Calculations on Os substituting for Fe in FePd5Au2 (space group I4/mmm) (1 in 4) with r2SCAN yield a ΔE_sub of 2.0 eV.
With LDA, we obtain for Y substituting for Ta (site 2 of 2) in 4Hb-TaSe2 (space group P63/mmc) (1 in 12) (remark: doubtful: it includes the strain energy of another functional's geometry) a ΔE_sub of -0.5 eV.
Calculations on a Si-for-Ga substitution (Si_Ga) (site 4 of 4) in indium gallium aluminum arsenide InGa4Al3As8 (space group Pm) (1 out of 16) with MACE-MPA-0 (machine-learned potential) yield a ΔE_sub of 0.8 eV.
Calculations on Sb substituting for S (site 2 of 2) in Hf2TaS4Se2 (space group P-3m1) (1 in 16) with optB86b-vdW (remark: doubtful: it includes the strain energy of another functional's geometry) yield a ΔE_sub of 3.1 eV.
Calculations on a Hf-for-Nb substitution (Hf_Nb) in strontium niobium nitride Sr2NbN3 (space group C2/c) (1 out of 4) with MACE-MPA-0 (machine-learned potential) yield a ΔE_sub of -0.1 eV.
Calculations on a Na-for-Sr substitution (Na_Sr) in strontium scandium titanium oxide SrSc2TiO6 (space group Pmn2_1) (1 out of 4) with r2SCAN yield a ΔE_sub of 4.4 eV.
Calculations on a Mo-for-Al substitution (Mo_Al) in gamma titanium aluminide (1 out of 16) with rev-vdW-DF2 (remark: doubtful: it includes the strain energy of another functional's geometry) yield a ΔE_sub of 0.7 eV.
With r2SCAN, we obtain for a Li-for-Mg substitution (Li_Mg) (site 1 of 2) in Mg-Pt-Ag compound Mg3Pt12Ag (space group P4/mmm) (1 out of 6) a ΔE_sub of 0.8 eV.
Calculations on a C-for-O substitution (C_O) (site 1 of 3) in barium cobalt oxide Ba5Co5O14 (space group P-3m1) (1 out of 14) with r2SCAN (remark: doubtful) yield a ΔE_sub of 5.9 eV.
With r2SCAN, we obtain for a P-for-Se substitution (P_Se) (next to 4 Hg) in ordered Mg0.6Hg0.4Se (space group I-4m2) (1 out of 25) (remark: doubtful) a ΔE_sub of 1.5 eV.
Calculations on a Ga-for-Ge substitution (Ga_Ge) (next to 3 S) in Ge5SSe3Te (space group R3m) (1 out of 20) with r²SCAN+rVV10 yield a ΔE_sub of -0.3 eV.
With HSE06, we obtain for a Ni-for-Pd substitution (Ni_Pd) in Mg-Sc-Pd-Cu compound MgSc4PdCu2 (space group R-3m) (1 out of 4) (remark: doubtful: it includes the strain energy of another functional's geometry) a ΔE_sub of 1.1 eV.